crystal & symmetry & functional & average unscreened plasma frequency [eV] \\
\hline
NaAgAl & Cmcm & r2SCAN, from the Fermi surface & 5.64 \\
HgTl$_{3}$ & R-3m & r2SCAN+rVV10, from the Fermi surface & 8.19 \\
Nb$_{2}$CuC MAX phase & - & r2SCAN, from the Fermi surface & 4.31 \\
Ta$_{3}$AsSe$_{3}$ & P6$_{3}$/m & PBEsol, from the Fermi surface & 1.71 \\
B2 ScRu & Pm-3m & r2SCAN+rVV10, from the Fermi surface & 7.70 \\
ThTe & P-6m2 & r2SCAN, from the Fermi surface & 1.46 \\
Sc$_{2}$TaN$_{3}$ & P6$_{3}$/mmc & r2SCAN, from the Fermi surface & 1.28 \\
RbTi$_{3}$Bi$_{3}$Te & R-3m & r2SCAN, from the Fermi surface & 2.39 \\